First-principles data

DFT-r2SCAN predicts that a (210)-oriented surface of CaCl2-type PtO2 has a γ_surf of 1.76 J/m².
DFT-HSE06 gives Cs2BaSiO4 [P21/c] a calculated energy band gap of 5.10 eV.
DFT-r2SCAN gives Zr6Tc3Ni13Si7 [R3m] a density ρ of 7.80 g/cm³, an energy relative to competing phases of 46 meV atom⁻¹, a crystal binding energy relative to isolated atoms of 5.75 eV atom⁻¹ and a DOS at the Fermi level of 0.64 per eV per atom.
DFT-r2SCAN predicts that VNb4Ti4Na2N11 [R-3m] has a V/N of 10.4 A^3/atom.
HSE06 with spin-orbit coupling where it matters, averaged at 300 K, over all directions gives BaH2 [Fm-3m] a ⟨mh*⟩ (HSE06) of 0.45 m_e.
r2SCAN+rVV10 predicts that MnSb10Te7 [P-3m1] has a V/N of 31.0 A^3/atom.
RPBE predicts that a (10-14)-oriented surface of Ti2ON [R-3m] has an OH adsorption energy using the revised PBE functional of Hammer, Hansen and Nørskov of -1.29 eV.
r2SCAN+rVV10 gives Hg2CdZnTe4 [I-42m] a density ρ of 6.88 g/cm³, an energy relative to competing phases of 6 meV atom⁻¹ and a crystal binding energy relative to isolated atoms of 2.15 eV atom⁻¹.